Computed values

r2SCAN+rVV10 run on α-cristobalite SiO2(101) with 4.9 single silanols per nm², etch step (*O)SiF3 + HF(g) + NH3(g) → *OH + NH3(g) + SiF4(g) (HF breaking the last Si-O back bond, with NH3 as the proton's relay), 1.63 nm² cell finished: vacuum-aligned HOMO level of the starting slab = -8.28 eV, pre-reaction lowest unoccupied energy level of the slab with respect to vacuum = -1.60 eV, highest occupied energy level of the slab relative to vacuum after the reaction step and removal of any gaseous product = -7.98 eV, position of the slab's lowest empty electronic level after the step and loss of any gaseous product (vacuum level set to zero) = -1.41 eV
r2SCAN+rVV10 run on Si(100)-(2×1), with one F on each dimer atom, etch step F2(g) → F (on a further Si) + F (on the site's neighbour Ge and the site's own Si), with the surface's Ge-Si (the named bond) parted (the first reaction of F2 near the Si-Ge back bond of (*Ge)2(*GeF)SiF; Ge in place of three of the site's Si neighbours), 1.18 nm² cell (remark: its k-points omit Γ, so the gap may be too wide) finished: vacuum-aligned HOMO level of the starting slab = -6.84 eV, pre-reaction lowest unoccupied energy level of the slab with respect to vacuum = -5.39 eV